First-principles data

crystal & symmetry & case & functional & magnetic moment per atom [μB/atom] \\
\hline
MnPb2 & I4/mcm & on the lattice of MnSn2 & LDA & 0.6 \\
Al$_4$FeMn$_3$ & No. 123 & - & r2SCAN & 1.0 \\